Calculated properties

crystal; space group; theory; result
LaBSe3; Pna21; r2SCAN; "average La Bader charge 1.89 e; average B Bader charge 0.95 e; average Se Bader charge -0.95 e"
Sm₂ZrS₅; Pnma, no. 62; r2SCAN; "average Sm Bader charge 1.95 e; average Zr Bader charge 2.19 e; average S Bader charge -1.22 e"
HfPd₉Zn₂; P4/mmm, no. 123; r2SCAN; "average Hf Bader charge 1.87 e; average Pd Bader charge -0.33 e; average Zn Bader charge 0.55 e"
NaNpSe2; R-3m; r²SCAN+rVV10; "average Na Bader charge 0.86 e; average Np Bader charge 1.78 e; average Se Bader charge -1.32 e"
Sc₆RuRh; I4/mmm, no. 139; r2SCAN; "average Sc Bader charge 0.78 e; average Ru Bader charge -2.39 e; average Rh Bader charge -2.27 e"
C8H12Br4; P21/c; r²SCAN+rVV10; "average C Bader charge 0.00 e; average H Bader charge 0.06 e; average Br Bader charge -0.18 e"
TlEuS₂; R3̄m, no. 166; r²SCAN+rVV10; "average Tl Bader charge 0.62 e; average Eu Bader charge 1.72 e; average S Bader charge -1.17 e"
YbAg3Al2; Cmmm; r2SCAN; "average Yb Bader charge 1.45 e; average Ag Bader charge -0.95 e; average Al Bader charge 0.71 e"
Eu₅O₄(SeO₃)₂Cl₃; C2/m, no. 12; r2SCAN; "average Eu Bader charge 2.10 e; average Se Bader charge 2.12 e; average Cl Bader charge -0.77 e; average O Bader charge -1.24 e"
ordered RhSn₀.₅Ge₀.₅; Pmmn, no. 59; r2SCAN; "average Rh Bader charge -0.57 e; average Sn Bader charge 0.68 e; average Ge Bader charge 0.46 e"
ZrAs₈O₁₈; C2/c, no. 15; r2SCAN; "average Zr Bader charge 2.80 e; average As Bader charge 2.38 e; average O Bader charge -1.22 e"
K4Y3ThS8; R-3m; r²SCAN+rVV10; "average K Bader charge 0.79 e; average Y Bader charge 1.98 e; average Th Bader charge 2.27 e; average S Bader charge -1.42 e"
Y2RuAg2; I4/mmm; r2SCAN; "average Y Bader charge 1.57 e; average Ru Bader charge -1.83 e; average Ag Bader charge -0.65 e"
Y₂NbRh₅Zn₂; P4/mbm, no. 127; r2SCAN; "average Y Bader charge 1.73 e; average Nb Bader charge 1.32 e; average Rh Bader charge -0.99 e; average Zn Bader charge 0.09 e"
SrNpVO₆; P312, no. 149; r²SCAN+U; "average Sr Bader charge 1.71 e; average Np Bader charge 2.79 e; average V Bader charge 2.21 e; average O Bader charge -1.12 e"
CaSc₂Zn₃; P4/mmm, no. 123; r2SCAN; "average Ca Bader charge 1.28 e; average Sc Bader charge 1.44 e; average Zn Bader charge -1.39 e"
Rh₄ZnGa₃; Pmmm, no. 47; r2SCAN; "average Rh Bader charge -0.63 e; average Zn Bader charge 0.51 e; average Ga Bader charge 0.67 e"
Rb2KYbF6; P21/c; r2SCAN; "average Rb Bader charge 0.91 e; average K Bader charge 0.89 e; average Yb Bader charge 2.30 e; average F Bader charge -0.83 e"
Ba₂Pt₆SnP; C2/m, no. 12; r2SCAN; "average Ba Bader charge 1.38 e; average Pt Bader charge -0.59 e; average Sn Bader charge 0.66 e; average P Bader charge 0.15 e"
TiIr3Ga2; Cmmm; r2SCAN; "average Ti Bader charge 1.61 e; average Ir Bader charge -1.06 e; average Ga Bader charge 0.78 e"
Y₂Pd₂O₅; P4₂/m, no. 84; r2SCAN; "average Y Bader charge 2.23 e; average Pd Bader charge 0.78 e; average O Bader charge -1.20 e"
SrAgZn; C2/m, no. 12; r2SCAN; "average Sr Bader charge 1.33 e; average Ag Bader charge -0.88 e; average Zn Bader charge -0.45 e"
Y₃AgGa; Cmcm, no. 63; r2SCAN; "average Y Bader charge 1.22 e; average Ag Bader charge -1.57 e; average Ga Bader charge -1.84 e"
Sr₂Mg₃Cu₂; C2/m, no. 12; r2SCAN; "average Sr Bader charge 1.21 e; average Mg Bader charge 0.86 e; average Cu Bader charge -2.50 e"
Ba₂ZnSi₂O₇; C2/c, no. 15; r2SCAN; "average Ba Bader charge 1.65 e; average Zn Bader charge 1.34 e; average Si Bader charge 3.30 e; average O Bader charge -1.61 e"
CuScSn₂S₅; Cmc2₁, no. 36; r2SCAN; "average Cu Bader charge 0.57 e; average Sc Bader charge 1.85 e; average Sn Bader charge 1.35 e; average S Bader charge -1.02 e"
CaHf₈S₁₆; P3̄m1, no. 164; r²SCAN+rVV10; "average Ca Bader charge 1.54 e; average Hf Bader charge 2.17 e; average S Bader charge -1.18 e"
AcGa₃(BO₃)₄; R32, no. 155; r2SCAN; "average Ga Bader charge 2.09 e; average Ac Bader charge 2.36 e; average B Bader charge 2.42 e; average O Bader charge -1.52 e"
K2MgZn2Se4; C2/m; r²SCAN+rVV10; "average K Bader charge 0.81 e; average Mg Bader charge 1.68 e; average Zn Bader charge 0.77 e; average Se Bader charge -1.21 e"
Ba₃In₄; Immm, no. 71; r2SCAN; "average Ba Bader charge 1.21 e; average In Bader charge -0.90 e"
PtAg₃; R3̄m, no. 166; r2SCAN; "average Pt Bader charge -0.25 e; average Ag Bader charge 0.08 e"
Zr₃P; P4₂/n, no. 86; r2SCAN; "average Zr Bader charge 0.69 e; average P Bader charge -2.08 e"